## Rb2VSeS2 (C2/m)
r2SCAN+rVV10 results
atomic volume: 30.5 Å³/atom

## ordered PdIn₀.₅Al₀.₅ (P4/mmm, tetragonal)
r²SCAN results
atomic volume: 15.8 Å³/atom

## Li₂PaUO₆ (R3̄, rhombohedral)
r²SCAN results
atomic volume: 13.0 Å³/atom

## BaAuI6 (P-1)
r2SCAN+rVV10 results
atomic volume: 40.4 Å³/atom